Calculated properties

Formula & System & Functional & Remark & d(Cu–O) at the TS (bond formed) [Å] & TS bond distance H-O, shorter of the two bonds formed in the reaction [Å] & Distance between H and O at the transition state, the longer of two bonds the reaction forms [Å] & R(O-H) in the transition-state geometry, shorter of the two bonds broken [Å] & R(O-H) in the transition-state geometry, longer of the two bonds broken [Å] & R(Cu-O) in the transition-state geometry, shorter of the two bonds broken [Å] \\
\hline
SiO$_2$(101) surface (α-cristobalite) bearing 4.9 OH/nm² as single silanols & reaction O-Cu(acac)* + H2O → O-Cu(OH)* + Hacac (co-reactant's ligand exchange; following O-H* + Cu(acac)2 → O-Cu(acac)* + Hacac; the grafted Cu is bonded to one O of the surface), 1.63 nm² cell & r2SCAN+rVV10 & the saddle may be that of another motion & 1.82 & 0.97 & 1.01 & 1.54 & 2.30 & 1.91 \\